When Co2 Ga3 Gd1 (P6/mmm) is calculated with r²SCAN, the net magnetization is 0.14 Bohr magnetons per atom.